Computed values

We ran r2SCAN meta-GGA on Ba4Ti6O13N (Fmm2, #42) (temperature: 1300, phases: crystal) and found that its mean atomic volume of the crystalline phase from first-principles MD at 1300 K is 13.49 Å³/atom.